{"formula": "GeInPt5", "sg": "P4/mmm, #123", "case": "Cu_Pt center (12-fold site), 1 in 20", "xc": "HSE06 hybrid DFT", "substitutional energy [eV]": -0.05}
{"formula": "CsF4MgTl", "sg": "I4mm, #107", "xc": "GAM", "average volume per atom [Å^3/atom]": 18.9}